First-principles data

Within HISS+SOC, Cu3Au-type Pt3Sn (remark: without LO-TO splitting) is found to have a highest phonon wavenumber at q = 0 (without LO–TO splitting) of 181 cm-1.